Computed values

With rev-vdW-DF2, we obtain for COOH(a) → CO$_2$(a) + H(a) on NiSi(111)-Ni/Si a d(O–H) at the transition state for the bond being cleaved of 1.40 Å, a ν‡ (magnitude of the imaginary frequency, fixed slab) of 1049 cm^-1, a net charge on the adsorbate at the saddle point (Bader partitioning) of -1.23 e and a ΔE$_{ZPE}$‡ for the forward reaction of -0.20 eV.

With rev-vdW-DF2, we obtain for the conversion of hexafluoroacetylacetonate and HCOOH to hexafluoroacetylacetone (enol) and HCOO on iridium (211) (all species adsorbed) (Hhfac: hexafluoroacetylacetone (enol), hfac: hexafluoroacetylacetonate) a d(O–H) at the transition state for the bond being cleaved of 1.63 Å, a length of the forming O-H bond in the transition state of 1.01 Å, a ν‡ (magnitude of the imaginary frequency, fixed slab) of 46 cm^-1, a net charge on the adsorbate at the saddle point (Bader partitioning) of -0.96 e and a ΔE$_{ZPE}$‡ for the forward reaction of 0.01 eV.

Calculations on the reaction CH3CHOH* → CH3CHO* + H* on Cu(111) with rev-vdW-DF2 yield a d(O–H) at the transition state for the bond being cleaved of 1.24 Å, a ν‡ (magnitude of the imaginary frequency, fixed slab) of 1264 cm^-1, a net charge on the adsorbate at the saddle point (Bader partitioning) of 0.32 e and a ΔE$_{ZPE}$‡ for the forward reaction of -0.22 eV.

With rev-vdW-DF2, we obtain for the reaction OH* → H* + O* on Rh(111) precovered with 11.9 O per nm² (1.01 nm² cell) a d(O–H) at the transition state for the bond being cleaved of 1.44 Å, a ν‡ (magnitude of the imaginary frequency, fixed slab) of 1172 cm^-1, a net charge on the adsorbate at the saddle point (Bader partitioning) of -0.50 e and a ΔE$_{ZPE}$‡ for the forward reaction of -0.18 eV.

Calculations on the reaction CHOH* → HCO* + H* on Mo(321) with rev-vdW-DF2 yield a d(O–H) at the transition state for the bond being cleaved of 1.32 Å, a ν‡ (magnitude of the imaginary frequency, fixed slab) of 1433 cm^-1, a net charge on the adsorbate at the saddle point (Bader partitioning) of -1.07 e and a ΔE$_{ZPE}$‡ for the forward reaction of -0.19 eV.

Calculations on the reaction Hacac* → acac* + H* on Co/Si-terminated CoSi(100) (Hacac: acetylacetone (enol), acac: acetylacetonate) with rev-vdW-DF2 yield a d(O–H) at the transition state for the bond being cleaved of 1.39 Å, a ν‡ (magnitude of the imaginary frequency, fixed slab) of 963 cm^-1, a net charge on the adsorbate at the saddle point (Bader partitioning) of -0.94 e and a ΔE$_{ZPE}$‡ for the forward reaction of -0.19 eV.

With rev-vdW-DF2, we obtain for MoO(OH)* → MoO$_2$* + H* on the Si-terminated tetragonal MoSi$_2$(112) surface a d(O–H) at the transition state for the bond being cleaved of 1.35 Å, a ν‡ (magnitude of the imaginary frequency, fixed slab) of 1450 cm^-1, a net charge on the adsorbate at the saddle point (Bader partitioning) of -0.91 e and a ΔE$_{ZPE}$‡ for the forward reaction of -0.14 eV.